Computed values

r2SCAN+DMFT at 600 K with no U on the anions and a fixed double counting, paramagnetic, from the conductivity under 0.5 eV predicts that Cs5Co9CuAs10 (space group I-4) (double counting: fixed, bands: r2scan, kelvin: 600, wavelength: 5000) has a plasma energy ħω_p from σ1(ω) below 0.5 eV in dynamical mean-field theory of 3.15 eV.